fcc Au (111)/cubic GaSb (110) interface, lattice match 3 by r2SCAN+rVV10 (remark: this method failed a lab check: work of separation) -> interface separation energy 1.29 J/m²
rhombohedral La4Ti3O12 (0001)/SnSe (100) (Pnma) interface by r2SCAN+rVV10 -> interface separation energy 0.684 J/m², minimum atom–atom distance between film and substrate 2.14 Å, interfacial dipole -1.11 eV
rock-salt NaI (100)/trigonal Nd2O2Se (01-11) interface by r2SCAN+rVV10 -> interface separation energy 0.296 J/m², minimum atom–atom distance between film and substrate 2.36 Å, interfacial dipole 0.133 eV
α-Ga (111)/triclinic In4Sn3O12 (001) interface, lattice match 2 by r2SCAN+rVV10 (remark: this method failed a lab check: work of separation) -> interface separation energy 1.68 J/m²
bcc W (110)/zircon-type HfSiO4 (101) interface by r2SCAN+rVV10 (remark: this method failed a lab check: work of separation) -> interface separation energy 2.15 J/m²
cubic CdSe (110)/trigonal Te (10-10) interface by r2SCAN+rVV10 -> interface separation energy 0.437 J/m², minimum atom–atom distance between film and substrate 3.18 Å, interfacial dipole 0.595 eV
Pm-3m BaMoO3(100) on Fm-3m Pt(100) by r2SCAN+rVV10 -> interface separation energy 2.83 J/m², minimum atom–atom distance between film and substrate 2.29 Å, contact potential -2.75 eV
Ti-ended Ti2SC (0001) (211 MAX structure) with a Cd (0001) overlayer by r2SCAN+rVV10 -> work of interfacial separation per unit area 2.67 J/m², adhesion energy W_ad (capped at twice the metal's surface energy) 0.919 J/m², θ_c 0 deg, film–substrate separation 2.51 Å
P-3m1 MgI2(0001) on P63/mmc MoS2(0001) by r2SCAN+rVV10 -> interface separation energy 0.225 J/m², minimum atom–atom distance between film and substrate 3.69 Å, interfacial dipole -0.111 eV
trigonal Pd3P2S8 (0001)/cubic Ge (111) interface by r2SCAN+rVV10 -> interface separation energy 0.223 J/m², minimum atom–atom distance between film and substrate 2.41 Å, interfacial dipole 0.371 eV
Pnma MoO3(100) on P-421m BaS3(100) by r2SCAN+rVV10 -> interface separation energy 0.346 J/m², minimum atom–atom distance between film and substrate 2.65 Å, interfacial dipole 0.892 eV
R-3m RbHoSe2(10-14) on R-3m RbTbSe2(10-14) by r2SCAN+rVV10 -> interface separation energy 0.935 J/m², minimum atom–atom distance between film and substrate 2.87 Å, interfacial dipole 0.0545 eV
tetragonal ZnF2 (101)/monoclinic Ga2O3 (100) interface by r2SCAN+rVV10 -> interface separation energy 0.874 J/m², minimum atom–atom distance between film and substrate 1.93 Å, interfacial dipole 0.804 eV
cubic ScB12 (100)/hexagonal AlN (11-20) interface by r2SCAN+rVV10 (remark: this method failed a lab check: work of separation) -> interface separation energy 3.34 J/m²
trigonal NiTe2 (0001)/hexagonal SrPd5 (10-10) interface by r2SCAN+rVV10 -> interface separation energy 2.15 J/m², minimum atom–atom distance between film and substrate 2.56 Å, contact potential -0.648 eV
F-43m ScNiSb(110) on F-43m YNiSb(110) by r2SCAN+rVV10 -> interface separation energy 3.20 J/m², minimum atom–atom distance between film and substrate 2.59 Å, interfacial dipole 0.459 eV